Simulation summary

We ran vdW-DF-C09 on the (110) surface of Zr4ZnIn [C2/m] (14.5 Å film) and found that its work function Φ is 3.44 eV.
We ran r2SCAN+rVV10 on v_Fe (q = 0) (site 1 of 5) in Fe4Ni3 [#2] (28-atom cell) and found that its near-Fermi-level density of states (DOS, window half-width ≈ 0.4 eV) is 0.670 states/eV per atom, its spin polarization around the Fermi energy is -58.57 %, its total spin moment ms of the cell is 51.62 μ_B and its max. atomic spin moment ms is 3.035 μ_B.
We ran DFT (r2SCAN) on the (10-10) facet of Zr3Rh2AuAl3 [#189] (12.5 Å film) and found that its mean distance to the closest neighbouring atom is 2.655 Å, its geometric slab thickness excluding atomic radii is 11.02 Å and its minimum interatomic distance is 2.579 Å.
We ran evGW@r2SCAN on Sb_Te (site 2 of 2) in ordered BaSe0.25Te0.75 [#47] (1 in 12) (remark: doubtful) and found that its theoretical largest Eg near the Fermi energy is 1.238 eV and its theoretical energy of the lowest unoccupied state relative to the highest occupied state is 1.238 eV.
We ran HSE12 on BaPdP [I41md] and found that its theoretical energy band gap is 0.00 eV.
When Sn substituting for Ge in A15 V3Ge [Pm-3n] (1 in 8) is calculated with PBEsol+DMFT, the largest paramagnetic-state d-shell local moment at long times is 0.335 μ_B and the max. d-shell μ_inst is 1.909 μ_B.
When Pd8Sn3 [#12] is calculated with hybrid DFT (HSE06), the heat of formation is -0.66 eV/atom.
We ran TPSS on Mo2Si [P-31m] and found that its near-Fermi-level density of states (DOS, window half-width ≈ 0.4 eV) is 0.482 states/eV per atom.
We ran DFT (LDA) on the (100) facet of RbCuCl3 [#139] (10.2 Å film) (remark: doubtful: it includes the strain energy of another functional's geometry) and found that its surface energy is 0.33 J/m².
When v_Zn (q = 0) in Y3Zn2Ga [#123] (24-atom cell, from the pure elements) is calculated with OFR2 (remark: doubtful: it includes the strain energy of another functional's geometry), the formation energy is 1.40 eV.
We ran optB88-vdW on a neutral Ca vacancy in a sheet of CaO4Cl2 (28-atom cell, from the pure elements) and found that its formation energy is 9.48 eV.
We ran SevenNet-0 (machine-learned potential) on Ti3MoZn2 [#65] and found that its heat of formation is -0.31 eV/atom.
We ran TM on Bi substituting for Ag in Ag3NO3Se [R3c] (1 in 12) (remark: doubtful: it includes the strain energy of another functional's geometry) and found that its energy of substitution is 0.26 eV.
We ran mTASK on Ti4AuZn [#123] and found that its near-Fermi-level density of states (DOS, window half-width ≈ 0.2 eV) is 0.532 states/eV per atom.
We ran v2-sregTM on In substituting for Sn in HfSnTe4 [P3m1] (1 in 4) and found that its near-Fermi-level density of states (DOS, window half-width ≈ 0.4 eV) is 0.341 states/eV per atom.
We ran DFT (PBEsol) on Sn_Mg (next to 6 Mg and 8 Sc) in Mg5Sc6Al [#65] (1 in 15) and found that its energy of substitution is -1.83 eV.
When the (110) facet of CoPt5Ni4 [#123] (3.8 Å film) is calculated with DFT (PBEsol), the magnetic moment is 0.71 μB per atom.
We ran DFT (PBEsol) on the (100) facet of Na5GaGe2 [#11] (11.1 Å film) and found that its work function Φ is 2.52 eV.
We ran hybrid DFT (HSE06) on Y2MnPt3Al4 [#115] and found that its near-Fermi-level density of states (DOS, window half-width ≈ 0.4 eV) is 0.485 states/eV per atom, its spin polarization around the Fermi energy is -1.69 % and its max. atomic spin moment ms is 4.146 μ_B.
When ordered Al0.75Ga0.25Sb0.5As0.5 [#38] is calculated with mBJ, the conduction-band effective mass is 0.17 m₀.
We ran PET-OMat-S (machine-learned potential) on Cu_Si in TbNi2Si2 [#139] (1 in 10) and found that its energy of substitution is 1.71 eV.
When K2PbSn2Se4 [C2/m] is calculated with MACE-MPA-0+D3(BJ) (machine-learned potential), the heat of formation is -0.77 eV/atom.
We ran TM on ScBiSe [#129] (remark: doubtful: it includes the strain energy of another functional's geometry) and found that its heat of formation is -1.08 eV/atom.
When Ti4CoGe3 [I4/mcm] is calculated with HISS, the theoretical energy band gap is 0.00 eV.